HgZn₃S₃Te in P3m1, trigonal
functional: DFT (PBEsol)
C44: 20.23 GPa
Voigt-Reuss-Hill Poisson ratio ν_VRH: 0.334
aggregate compressional wave velocity VP: 4.085 km/s
transverse elastic wave velocity in the polycrystal: 2.038 km/s
Debye temperature from elastic constants: 240.1 K